Computed values

According to DD-r2SCAN, Zr-site Y in zircon (ZrSiO4) (in its lowest form at each charge) (remark: the supercell may bias an open shell's anisotropy; not checked against measurements) has a slope of the formation energy with tensile biaxial strain in the (001) plane (charge 0) of -148 meV/%, a slope of the formation energy with tensile strain under uniaxial stress along [100] (charge 0, minimum over orientations) of -75 meV/% and a slope of the formation energy with tensile strain under uniaxial stress along [100] (charge 0, maximum over orientations) of -66 meV/%.
According to LAK on r2SCAN geometries, an O atom (bonded to 2 Ga and 1 Zn at 1.81 to 1.98 Å) in amorphous InGaZnO4 of low density (4.75 g/cm³) (defect-free, quenched sample 4) (remark: such values missed their lab check; a learned potential made the glass) has a quadrupole coupling C_Q of ¹⁷O of 3.95 MHz.
At the harmonic transition-state theory on optB88-vdW//rev-vdW-DF2 level, the NH2* + O* -> NH* + OH* step on the Al-terminated Al3Ti(110) slab (remark: the same calculation in rev-vdW-DF2 missed its lab check on barriers) shows a log10 of the forward rate constant in s⁻¹ (200 °C, per site at unit coverages) of 4.9, a log10 of the forward rate constant in s⁻¹ (300 °C, per site at unit coverages) of 6.3, a log10 of the forward rate constant in s⁻¹ (400 °C, per site at unit coverages) of 7.3 and a log10 of the backward rate constant in s⁻¹ (300 °C, per site at unit coverages) of 10.9.
At the transition-state theory on HSE06-D3(BJ)//r2SCAN+rVV10 level, the reaction GeCl4(g) + H* → GeCl3* + HCl(g) (exchange with a surface group; the two bonds swap partners) at a surface Si atom on H-covered Si(110) (1.25 nm² cell) (remark: not checked against measurements) shows a log10 of the rate of crossing the barrier in s⁻¹ (from the gas at 1 Torr, per free site, 400 °C) of -12.2, a log10 of the rate of crossing the barrier in s⁻¹ (from the gas at 1 Torr, per free site, 600 °C) of -8.7, a log10 of the rate of crossing the barrier in s⁻¹ (from the gas at 1 Torr, per free site, 800 °C) of -6.5, a log10 of the rate of crossing the barrier in s⁻¹ (from the gas at 1 Torr, per free site, 1000 °C) of -5.0, a log10 of the rate constant of crossing the barrier in s⁻¹ (from the adsorbed state, 400 °C) of -4.1 and a log10 of the rate constant of crossing the barrier in s⁻¹ (from the adsorbed state, 600 °C) of -0.1.
According to r2SCAN+rVV10, the reaction [C7H5O2]* + MoO2Cl2 → Cl* + [C7H5O2]MoO2Cl at a full inhibitor layer of benzoic acid (bound by PhCOOH + NH2* → C7H5O2* + NH3; 4.3 per nm²) on non-crystalline Si3N4 with 4.3 surface NH2 and 4.3 surface NH per square nanometer (1.16 nm² cell) (remark: one patch of a glass that a learned potential made; the slab has a lower form) has a Bader charge of the reacting Si atom at the transition state of 3.11 e, a Bader charge of the reacting O atom at the transition state of -1.30 e, a Bader charge of the reacting Mo atom at the transition state of 2.52 e and a Bader charge of the reacting Cl atom at the transition state of -0.69 e.
According to r2SCAN, a Zn atom (bonded to 4 O; 3.40 Å from the defect) at interstitial H (charge -1; as a hydroxyl; nearest metals Ga at 2.5 Å, Ga at 2.5 Å, Zn at 2.9 Å, Ga at 3.0 Å and Ga at 3.2 Å) in amorphous Ga-Zn mixed oxide with a molar Ga-to-Zn ratio of 2:1 (remark: not checked against measurements; a learned potential made the glass; metals trap two of the electrons, and in HSE06 such forms are almost never as stable as charge +1; includes a lasting rearrangement of the glass; without the cell's charged background, about 0.2 eV higher per unit of positive charge; with the core hole its sign may differ) has an initial-state Zn 1s binding-energy shift (relative to its element's mean in the defect-free film) of 0.49 eV and an initial-state Zn 1s binding-energy shift (relative to the same atom without the defect) of 0.03 eV.
According to HSE06 ΔSCF on r2SCAN geometries, the N interstitial in 4H-SiC [P6_3mc] (4H polytype, charge -1, atom: N with 1 C at 1.43 Å and 2 Si at 1.63 to 1.91 Å, part of the defect) (remark: such values missed their lab check) has a core-level N 1s binding-energy shift (relative to N on C's site at charge +1) of -3.18 eV.
At the r2SCAN level, a missing Hf atom in zircon-type HfSiO4 (charge -4, atom: Hf with 8 O at 1.96 to 2.43 Å, 3.5 Å from the defect) shows a Bader charge of Hf (ground state) of 2.71 e and a change in the Bader charge of Hf (from the perfect crystal) of -0.03 e.
At the ωB97M-V//ωB97X-D3(BJ) level, TiCl3(OSiH3)⁺ → TiCl3⁺ + SiH3O (gas phase) (remark: not checked against measurements; the ion is at best metastable) shows a dissociation energy at 0 K of 2.84 eV.
According to rev-vdW-DF2, CH3CH2CH2 adsorbed on Ru(10-11) has a net Bader charge on the adsorbate of -0.24 e, a work function change on adsorption (one adsorbate per 0.93 nm²) of -0.86 eV and a highest harmonic wavenumber of the adsorbate of 3013 cm-1.
According to RPBE//rev-vdW-DF2, Ir(EtCp)(chd) adsorbed on Ir(111) precovered with 1.2 (EtCp) per nm² (1.61 nm² cell, chd: 1,3-cyclohexadiene) (remark: the same calculation in rev-vdW-DF2 missed its lab check on clean surfaces) has an adsorption energy (negative if bound) of 1.02 eV and a change in adsorption energy from the clean surface (positive if weaker) of 0.47 eV.
According to r2SCAN, an O atom (bonded to 1 In and 3 Zn; 3.41 Å from the defect) at interstitial H (charge -1; as a hydroxyl; nearest metals Zn at 2.3 Å, Zn at 2.4 Å, Zn at 2.4 Å, Zn at 2.5 Å and In at 2.8 Å) in amorphous In-Zn mixed oxide with a molar In-to-Zn ratio of 1:5 (remark: such values missed their lab check; a learned potential made the glass; it may ionize in a larger cell; metals trap two of the electrons, and in HSE06 such forms are almost never as stable as charge +1) has a quadrupole coupling C_Q of ¹⁷O of 2.58 MHz and a field-gradient asymmetry η of 0.85.
According to r2SCAN+rVV10, NMe3 adsorbed on hydroxylated monoclinic ZrO2(-111), with 4.5 bridging OH per nm² (coverage 0.75 per nm², intact) has a deformation energy of the surface of 0.27 eV, a deformation energy of the adsorbate of 0.05 eV, an interaction energy of the deformed adsorbate and surface of -1.47 eV and a nonlocal dispersion term of the adsorption energy of -0.41 eV.
According to PBEsol on rescaled r2SCAN geometries (VASP), Bi on Ge's site at the intrinsic stacking fault on (111) in Ge [Fd-3m] (charge +1) (remark: not checked against measurements) has a segregation energy (on the site nearest the fault plane, negative if bound) of -0.072 eV.
According to ωB97M-V/C-PCM//B3LYP-D4, HF/H3O⁺-mediated cleavage of the Zr–N bond in aqueous solution (oxidised zirconium nitride surface modelled as a Zr(OH)3-NHZr(OH)3 cluster) (3 further explicit waters, etchant at 1 mol/L, its parts already together, a path on which the metal first binds the new group) (remark: this method missed its lab check; the change with temperature is unreliable; rough, as its top isn't a saddle; the metal has fewer neighbors than in many solids, so may react far more easily than its film; the metal may hold too few waters; ωB97M-V's barriers on metals are below measured ones; forms with a further bridge, which can be much lower, were left out) has a log10 of the Eyring rate per bond in s⁻¹ (80 °C, 1 mol/L of preassociated etchant) of 2.9.
At the r2SCAN+rVV10 on rescaled PBEsol geometries level, the step along [001] on the (110) surface of Cu [Fm-3m] (unreconstructed, one layer high, from the vicinal (650) surface with terraces 13.9 Å wide) (remark: this method missed its lab check) shows a step formation energy per period of 171 meV and a step formation energy per length of 47.8 meV/Å.
At the transition-state theory on ωB97M-V//r2SCAN+rVV10 level, the reaction O-H* + MoO2(acac)2 → O-MoO(OH)(acac)2* (MoO2(acac)2 = bis(acetylacetonato)dioxomolybdenum) on a-MoO3 with 4.1 OH/nm² (Mo native oxide model) (1.46 nm² cell, gas at 10 Pa) (remark: r2SCAN+rVV10 missed its lab check on sticking probabilities; an upper limit; from a constrained structure, not a true saddle; one patch of a glass that a learned potential made; the product can fall back, so it assumes a further step that takes 1 s; with estimated vibrations) shows a log10 of the net rate per site in s⁻¹, ignoring competing reactions (150 °C) of -14.8, a log10 of the net rate per site in s⁻¹, ignoring competing reactions (250 °C) of -13.0, a log10 of the net rate per site in s⁻¹, ignoring competing reactions (350 °C) of -13.5 and a log10 of the net rate per site in s⁻¹, ignoring competing reactions (450 °C) of -14.0.
According to PBEsol (partly with r2SCAN force constants) + T-matrix and Boltzmann transport, B-site Be in cubic BAs [F-43m] (charge -1, no free-carrier scattering, 1e20 defects/cm³) (remark: the same calculation in r2SCAN missed its lab check on dopants that give free carriers) has a reduction of the lattice thermal conductivity at 300 K of 77 % and an added thermal resistivity at 300 K of 2.7 m K/kW.
According to r2SCAN-D4//ωB97X-D3(BJ), the gas-phase dissociation Te(SiMe3)Cl → TeCl + SiMe3 (remark: not checked against measurements) has a bond dissociation energy at 0 K of 2.71 eV.
According to optB88-vdW//r2SCAN+rVV10, the reaction C-H* + RuO4 → C-(RuO4·H)* at a full inhibitor layer of butyltrihydroxysilane (bound by Si(nBu)(OH)3 → SiC4H11O3* + H*; 2.8 per nm²), less one molecule per cell, on methylated amorphous SiO2 (a model of SiOCH), with 2.8 Si-CH3 and 1.4 OH per nm² (1.45 nm² cell) (remark: not checked against measurements; one patch of a glass that a learned potential made; the slab may have a lower form) has a transition-state energy (relative to the separated reactants) of 0.50 eV, an activation barrier (from the adsorbed state) of 1.33 eV, a shift of the transition-state energy by the inhibitor (inhibited less uninhibited surface, each at its best site) of -0.19 eV and a reaction energy (from the separated reactants to the adsorbed products) of -1.00 eV.
At the r2SCAN with semicore states level, an O atom (bonded to 4 In at 2.18 to 2.30 Å) in amorphous In-Zn mixed oxide with a molar In-to-Zn ratio of 2:1 (defect-free, quenched sample 1) (remark: such values missed their lab check; a learned potential made the glass) shows a quadrupole coupling C_Q of ¹⁷O of -1.81 MHz.
At the rev-vdW-DF2 level, the formation of 2 carbon adatoms from surface-bound C2 on the molybdenum (110) face (remark: not checked against measurements) shows a reaction energy (each species adsorbed separately) of 0.13 eV.
According to ωB97M(2)//PBE0-D3(BJ), the gas-phase reaction ZrCl3(NEtMe) → ZrHCl3 + MeN=CHMe (remark: not checked against measurements) has a reaction enthalpy at 298 K of 222.0 kJ/mol.
According to HSE06-D3(BJ), the band of the rock of CH3 bonded to Si (mixed with the bend of OH bonded to two Al; the highest in wavenumber of 3 such; 3 modes per cell) at the reacting site after the step O-H* + SiMe3Cl → O-SiMe3* + HCl on hydroxyl-terminated α-Al2O3(0001) (15.3 μ-OH/nm²) (1.4 nm² cell) (remark: not checked against measurements; the product may have lower forms) has an infrared intensity (per cell, field normal to the surface) of 19 km/mol.
At the optB88-vdW//rev-vdW-DF2 level, the decomposition of adsorbed Ta(NH2)Br3 to adsorbed Ta(NH)Br3 and adsorbed H on the nitrogen-terminated (10-11) face of ε-TaN (remark: the same calculation in rev-vdW-DF2 missed its lab check) shows an activation barrier from the adsorbed reactant of 1.11 eV.
According to LAK on r2SCAN geometries, an In atom (neighbours O at 2.10, 2.20, 2.23, 2.24 and 2.25 Å; H at 1.96 Å; nearest metal Zn at 3.08 Å; 1.96 Å from the defect) at an O vacancy holding one H (charge -1; as H on metal; the missing O was bonded to 3 In; nearest metals In at 1.5 Å, In at 2.2 Å, Ga at 2.5 Å, In at 2.7 Å and In at 3.5 Å) in a-InGaZnO (In:Ga:Zn = 3:1:2) (remark: such values missed their lab check, which had only other elements; a learned potential made the glass; it may ionize in a larger cell; metals trap two of the electrons, and in HSE06 such forms are almost never as stable as charge +1; includes a lasting rearrangement of the glass) has a quadrupole coupling C_Q of ¹¹⁵In of -154 MHz and a field-gradient asymmetry η of 0.41.
At the HISS + transition-state theory with r2SCAN prefactors level, H interstitial in amorphous In-Ga-Zn-O (In:Ga:Zn = 1:3:6) (154-atom sample no. 3) (remark: a learned potential made the glass; the activation energy is too high, to judge by measurements) shows a log10 of the defect's diffusivity in cm²/s (charge +1, at 100 °C) of -19.7, a log10 of the defect's diffusivity in cm²/s (charge +1, at 200 °C) of -15.8, a log10 of the defect's diffusivity in cm²/s (charge +1, at 300 °C) of -13.4 and a log10 of the defect's diffusivity in cm²/s (charge +1, at 400 °C) of -11.6.
According to r2SCAN+rVV10, a free-standing (001) film of 2 cation layers cut from polar orthorhombic (Pca21) HfO2 (polar axis c, in-plane lattice relaxed, with areas as cut, bare, faces named by its polarization as cut) (remark: not checked against measurements; the film left that phase as it relaxed, and what it became depends on the search; the k-mesh can miss a band edge) has an ionisation energy (polarization's positive face) of 8.75 eV, an ionisation energy (polarization's negative face) of 8.75 eV, an electron affinity (polarization's positive face) of 3.15 eV, an electron affinity (polarization's negative face) of 3.15 eV and a theoretical band gap (counting any surface states) of 5.61 eV.
According to BEEF-vdW on rescaled rev-vdW-DF2 geometries, Ta(110) with one Ta atom 4.6 Å below the surface replaced by S (remark: the same calculation in rev-vdW-DF2 missed its lab check on pure metals) has a substitution energy (S taken from gaseous H2S minus H2, Ta returned to solid Ta) of 0.41 eV.
According to HSE06 on r2SCAN geometries, an O atom (bonded to 2 In and 1 Ga; 3.42 Å from the defect) at an O vacancy (charge 0; the missing O was bonded to 3 In and 1 Zn; nearest metals Zn at 1.7 Å, In at 1.8 Å, In at 2.2 Å, In at 2.6 Å and Zn at 3.5 Å) in a-InGaZnO (In:Ga:Zn = 2:1:1) (remark: such values missed their lab check; a learned potential made the glass) has a quadrupole coupling C_Q of ¹⁷O of 5.14 MHz.
According to r2SCAN on HSE06 geometries, the H interstitial in ordered Hf0.5Zr0.5O2 [Pc] (polar orthorhombic phase, Hf and Zr in alternate (001) planes, charge 0, spin 1/2, about C1 symmetry, nucleus: Hf with 7 O at 2.04 to 2.31 Å and 1 H at 2.41 Å, 3.37 Å from the atom with the most spin) (remark: this charge is never the stable one) has a net spin on the atom (in its Voronoi cell) of 0.039 electrons.
At the LC-ωPBE-D3(BJ)/SMD//B3LYP-D4 level, aqueous germanium–germanium bond oxidation in the GeH(OH)2–GeH3 cluster model of Ge with HO2⁻ as the oxidant (3 further explicit waters, etchant at 1 mol/L, multistep oxidation) (remark: this method missed its lab check) shows a Gibbs energy of the reactant complex relative to the separated reactants (25 °C) of 10.3 kJ/mol, a Gibbs energy of the first transition state relative to the separated reactants (Ge-O forms, 25 °C) of 32.5 kJ/mol, a Gibbs energy of the intermediate relative to the separated reactants (adduct, 25 °C) of 25.6 kJ/mol, a Gibbs energy of the second transition state relative to the separated reactants (Ge-O forms, Ge-Ge breaks, O-O breaks and H transfer, 25 °C) of 112.2 kJ/mol and a Gibbs energy of the product complex relative to the separated reactants (25 °C) of -362.1 kJ/mol.